Computed values

With r²SCAN+rVV10, we obtain for the removal of one surface atom as SiI(g) on I-exchanged Si(110):H (one H per top Si atom) with 0.8 H per nm² converted to I (periodic surface cell, 1.25 nm² in area) (remark: not checked against measurements; an upper bound) a removal energy (at the easiest site found, with any ligands taken from the surface) of 5.72 eV. Calculations on the removal of one surface atom as GeHCl2(g) on Ge(100)-(2×1), with one H on each dimer atom, after adsorbing 4.7 HCl per nm² (1.28 nm² cell) with r²SCAN+rVV10 (remark: not checked against measurements; a rebuilt layer, which a real surface needn't reach; an upper bound) yield a removal energy (at the easiest site found, with any ligands taken from the surface) of 2.76 eV. With rev-vdW-DF2//r²SCAN+rVV10, we obtain for the removal of one surface atom as InBr3(g) on initially bare InP(110), after adsorbing 12.2 Br per nm² (1.47 nm² cell) (remark: not checked against measurements; a rebuilt layer, which a real surface needn't reach; an upper bound) a removal energy (at the easiest site found, with any ligands taken from the surface) of 1.49 eV. Calculations on the removal of one surface atom as CF2(g) on diamond(100)-(2×1), with one H on each dimer atom, after replacing 4.0 H per nm² by F (periodic surface cell, 1.01 nm² in area) with rev-vdW-DF2//r²SCAN+rVV10 (remark: not checked against measurements; an upper bound) yield a removal energy (at the easiest site found, with any ligands taken from the surface) of 8.66 eV. With rev-vdW-DF2//r²SCAN+rVV10, we obtain for the removal of one surface atom as GaBr3(g) on GaN(0001) with 75% of the surface Ga atoms terminated by NH₂ and 25% by NH₃, after replacement of 8.6 NH₂/nm² with Br (periodic surface cell, 1.05 nm² in area) (remark: not checked against measurements; a rebuilt layer, which a real surface needn't reach; an upper bound; the polar slab has an unscreened field) a removal energy (at the easiest site found, with any ligands taken from the surface) of 1.71 eV.